Task: estimate the r²SCAN result for magnesium monoxide (MgO) [R3̄m, #166] (at 300 K).
Answer: median mean free path of heat-carrying phonons 13 nm, median velocity of the phonons responsible for heat conduction 4.9 km s⁻¹ and median phonon lifetime (heat-carrying modes) 2.6 ps

Q: What does r²SCAN give for ErPtSb [F4̄3m, #216] (at 300 K)?
A: The median mean free path of heat-carrying phonons is 27 nm, the median velocity of the phonons responsible for heat conduction is 1.8 km s⁻¹ and the median phonon lifetime (heat-carrying modes) is 15 ps.

Q: What does r²SCAN+U give for Mg₃Mn₂O₈ [Cmce, #64] (at 600 K)?
A: The median mean free path of heat-carrying phonons is 17 nm, the median velocity of the phonons responsible for heat conduction is 3.9 km s⁻¹ and the median phonon lifetime (heat-carrying modes) is 4.1 ps.

Q: What does r²SCAN give for Er3NiGaS7 [P63] (at 600 K)?
A: The median mean free path of heat-carrying phonons is 17 nm, the median velocity of the phonons responsible for heat conduction is 2.2 km s⁻¹ and the median phonon lifetime (heat-carrying modes) is 6.6 ps.

Q: What does r²SCAN+U give for Rb2NiF6 [Fm-3m] (at 300 K)?
A: The median mean free path of heat-carrying phonons is 8.2 nm, the median velocity of the phonons responsible for heat conduction is 1.6 km s⁻¹ and the median phonon lifetime (heat-carrying modes) is 4.8 ps.

Task: estimate the r²SCAN result for holmium oxide chloride (HoOCl) [P4/nmm, #129] (at 600 K).
Answer: median mean free path of heat-carrying phonons 3.2 nm, median velocity of the phonons responsible for heat conduction 2.7 km s⁻¹ and median phonon lifetime (heat-carrying modes) 1.4 ps

Task: estimate the r²SCAN result for NaNd2IrO6 [P21/c] (at 300 K).
Answer: median mean free path of heat-carrying phonons 29 nm, median velocity of the phonons responsible for heat conduction 2.5 km s⁻¹ and median phonon lifetime (heat-carrying modes) 11 ps

Q: What does r²SCAN give for AlB2-type tantalum diboride (at 600 K)?
A: The median mean free path of heat-carrying phonons is 24 nm, the median velocity of the phonons responsible for heat conduction is 2.7 km s⁻¹ and the median phonon lifetime (heat-carrying modes) is 11 ps.

Q: What does r²SCAN give for ZnBeS₂ [Pmn2₁, #31] (at 300 K)?
A: The median mean free path of heat-carrying phonons is 240 nm, the median velocity of the phonons responsible for heat conduction is 3.4 km s⁻¹ and the median phonon lifetime (heat-carrying modes) is 60 ps.

Q: What does r²SCAN give for barium platinate (BaPtO₃) [P6₃mc, #186] (at 600 K)?
A: The median mean free path of heat-carrying phonons is 9.8 nm, the median velocity of the phonons responsible for heat conduction is 4.4 km s⁻¹ and the median phonon lifetime (heat-carrying modes) is 2.2 ps.

Task: estimate the r²SCAN result for luzonite-type In₀.₂₅Ga₀.₇₅P (at 300 K).
Answer: median mean free path of heat-carrying phonons 650 nm, median velocity of the phonons responsible for heat conduction 2.9 km s⁻¹ and median phonon lifetime (heat-carrying modes) 230 ps

Q: What does r²SCAN+rVV10 give for Ga₂GeTe [I4̄2d, #122] (at 300 K)?
A: The median mean free path of heat-carrying phonons is 91 nm, the median velocity of the phonons responsible for heat conduction is 2.0 km s⁻¹ and the median phonon lifetime (heat-carrying modes) is 45 ps.

Q: What does r²SCAN+U give for AgFe(CO3)2 [R-3] (at 600 K)?
A: The median mean free path of heat-carrying phonons is 6.7 nm, the median velocity of the phonons responsible for heat conduction is 2.6 km s⁻¹ and the median phonon lifetime (heat-carrying modes) is 2.7 ps.

Task: estimate the r²SCAN result for Sr₃ScRhO₆ [R3̄c, #167] (at 600 K).
Answer: median mean free path of heat-carrying phonons 9.5 nm, median velocity of the phonons responsible for heat conduction 3.2 km s⁻¹ and median phonon lifetime (heat-carrying modes) 3.0 ps

Q: What does r²SCAN give for elemental tantalum (Ta) [P4̄2₁m, #113] (at 600 K)?
A: The median mean free path of heat-carrying phonons is 18 nm, the median velocity of the phonons responsible for heat conduction is 1.9 km s⁻¹ and the median phonon lifetime (heat-carrying modes) is 9.2 ps.

Q: What does r²SCAN+rVV10 give for YPSe₂S₂ [P1̄, #2] (at 300 K)?
A: The median mean free path of heat-carrying phonons is 32 nm, the median velocity of the phonons responsible for heat conduction is 1.9 km s⁻¹ and the median phonon lifetime (heat-carrying modes) is 16 ps.

Task: estimate the r²SCAN+rVV10 result for MgGa₂TeSe₃ [P1, #1] (at 300 K).
Answer: median mean free path of heat-carrying phonons 83 nm, median velocity of the phonons responsible for heat conduction 2.0 km s⁻¹ and median phonon lifetime (heat-carrying modes) 37 ps

Q: What does r²SCAN give for Y₂Be₂GeO₇ [P4̄2₁m, #113] (at 600 K)?
A: The median mean free path of heat-carrying phonons is 21 nm, the median velocity of the phonons responsible for heat conduction is 4.0 km s⁻¹ and the median phonon lifetime (heat-carrying modes) is 4.5 ps.

Task: estimate the r²SCAN result for MoCr₂Si₆ [C222, #21] (at 600 K).
Answer: median mean free path of heat-carrying phonons 18 nm, median velocity of the phonons responsible for heat conduction 4.8 km s⁻¹ and median phonon lifetime (heat-carrying modes) 3.7 ps

Task: estimate the r²SCAN+U result for VO2 [Pnma] (at 600 K).
Answer: median mean free path of heat-carrying phonons 8.4 nm, median velocity of the phonons responsible for heat conduction 3.2 km s⁻¹ and median phonon lifetime (heat-carrying modes) 2.4 ps

Q: What does r²SCAN+U give for BaMn₂O₃ [Immm, #71] (at 300 K)?
A: The median mean free path of heat-carrying phonons is 24 nm, the median velocity of the phonons responsible for heat conduction is 2.8 km s⁻¹ and the median phonon lifetime (heat-carrying modes) is 8.0 ps.

Q: What does r²SCAN give for YPdAs [Pnma] (at 300 K)?
A: The median mean free path of heat-carrying phonons is 25 nm, the median velocity of the phonons responsible for heat conduction is 2.3 km s⁻¹ and the median phonon lifetime (heat-carrying modes) is 9.4 ps.

Q: What does r²SCAN give for FeN [F-43m] (at 600 K) (remark: These force constants put the top of the spectrum at 581 cm⁻¹, where frozen waves give 616, so the fit is doubtful)?
A: The median mean free path of heat-carrying phonons is 150 nm, the median velocity of the phonons responsible for heat conduction is 3.6 km s⁻¹ and the median phonon lifetime (heat-carrying modes) is 41 ps.

Task: estimate the r²SCAN result for AgGa₅S₈ [P4̄2m, #111] (at 300 K).
Answer: median mean free path of heat-carrying phonons 31 nm, median velocity of the phonons responsible for heat conduction 2.0 km s⁻¹ and median phonon lifetime (heat-carrying modes) 13 ps